First-principles data

| Compound | Space group | Functional | Formation energy per atom [eV atom⁻¹] |
|---|---|---|---|
| ZnAl2GeN4 | I-42m | r²SCAN | -0.97 |